Simulation summary

r2SCAN run on La(CN2)Cl (P21/m), at 300 K finished: 50% thermal conductivity accumulation frequency at 100 nm grain size = 76 cm-1, 90% thermal conductivity accumulation frequency at 100 nm grain size = 181 cm-1
r2SCAN with spin–orbit coupling run on ZrGeSe₃S (Cmc2₁), n-type carriers (remark: The undoped crystal's own electrons and holes change the coefficient by 10 μV/K or more up to 10¹⁸ per cm³ at 900 K, and the second set's often at heavier doping and lower temperature too. Those values hang on the gap, and on giving electrons and holes the same relaxation time. r2SCAN usually makes a gap too narrow. HSE06 gives these bands a gap of 1.24 eV) finished: thermopower at 300 K for a doping level of 1e+18 cm⁻³ = -534 μV K⁻¹, thermopower at 300 K for a doping level of 1e+19 cm⁻³ = -340 μV K⁻¹, thermopower at 300 K for a doping level of 1e+20 cm⁻³ = -169 μV K⁻¹, thermopower at 300 K for a doping level of 1e+21 cm⁻³ = -47 μV K⁻¹
HSE06 run on CsYP2O7 (P21/c) finished: high-frequency dielectric constant ε∞ = 2.45, index of refraction = 1.57, birefringence Δn = 0.009, sub-bandgap reflectance = 0.049, optical polarizability = 14.4 Å³ per formula unit
r2SCAN run on δ-LiAlO₂ finished: high-frequency dielectric constant ε∞ = 3.00, vibrational part of the static dielectric constant = 11.3, index of refraction = 1.73, birefringence Δn = 0.011, sub-bandgap reflectance = 0.072, optical polarizability = 2.96 Å³ per formula unit; vs experiment: LiAlO2 (phase not stated): refractive index 1.606 (at 589 nm, along c)